DFT results

V_O–N complex near the a-Al2O3/a-InGaZnO4 interface, d_int = 1.2 Å (in a-Al2O3, from interface #1) by HISS (remark: one site in one model; shallow levels aren't counted; includes a wider rearrangement of the stack) -> stable charge with the Fermi level at the VBM of amorphous InGaZnO4 4 e, stable charge with the Fermi level at the CBM of amorphous InGaZnO4 -1 e
Ga vacancy decorated with 2 H near the a-SiO2/a-InGaZnO4 heterointerface, d_int = 2.6 Å (in a-InGaZnO4, from interface #1) by TASK (remark: one site in one model; shallow levels aren't counted; includes a wider rearrangement of the stack) -> stable charge with the Fermi level at the VBM of amorphous InGaZnO4 1 e, stable charge with the Fermi level at the CBM of amorphous InGaZnO4 -1 e